DFT results

When Cd3IrO6 (R3) is calculated with r2SCAN, the elastic shear modulus is 42 GPa and the Young's modulus E is 114 GPa. We ran r2SCAN on SrZn2Te2O7 (C2) and found that its net spin moment is 0.00 μ_B/atom. We ran r2SCAN+U+rVV10 on trigonal Ni10O9(OH)2 (P-3m1) and found that its crystallographic density Dx is 6.35 g/cm³ and its energy relative to competing phases is 8 meV/atom. When hexagonal Co3Ga (P63/mmc) (double counting: fixed, bands: pbesol, kelvin: 600) is calculated with PBEsol+DMFT at 600 K with a fixed double counting, paramagnetic, the energy gap from paramagnetic DMFT is 0.0 eV, the DMFT mass renormalization is 2.18, the electronic specific heat coefficient γ per formula unit from dynamical mean-field theory is 46.4 mJ/(mol K²), the max. long-lived local moment mz (DMFT, PM phase) is 0.70 μB and the max. local √⟨m_z²⟩ (DMFT) is 1.56 μB. When hexagonal Hf2NbO6 (P63/mmc) is calculated with r2SCAN (remark: the magnetic order is undecided), the net spin moment is 0.11 μ_B/atom. We ran r2SCAN on monoclinic Ba5YO6 (C2/m) and found that its volume is 19.6 Å^3/atom. When Ti4MnIn2Al (P4/mmm) is calculated with r2SCAN, the elastic shear modulus is 71 GPa and the Young's modulus E is 173 GPa. We ran r2SCAN+rVV10 on monoclinic AuVSe3 (P2/m) and found that its crystallographic density Dx is 6.69 g/cm³, its energy relative to competing phases is 49 meV/atom, its cohesive energy (E_coh) is 3.87 eV atom⁻¹ and its DOS(EF) is 0.16 per eV per atom. We ran r2SCAN on half-Heusler TiIrSb (F-43m) and found that its volume is 19.3 Å^3/atom. When monoclinic Mn2Rh2S5 (C2/m) is calculated with r2SCAN+rVV10, the ΔEf is -0.79 eV atom⁻¹. When triclinic Ga2Te (P-1) is calculated with r2SCAN+rVV10, the crystallographic density Dx is 5.64 g/cm³, the energy relative to competing phases is 48 meV/atom, the cohesive energy (E_coh) is 3.08 eV atom⁻¹ and the DOS(EF) is 0.14 per eV per atom. When Ca2SnS4 (I-4) is calculated with r2SCAN+rVV10, the crystallographic density Dx is 2.58 g/cm³, the energy relative to competing phases is 272 meV/atom and the cohesive energy (E_coh) is 4.26 eV atom⁻¹. When Ca2SnS4 (orthorhombic, Pnma) is measured, the density is 2.9256 g/cm³ (calculated from X-ray cell).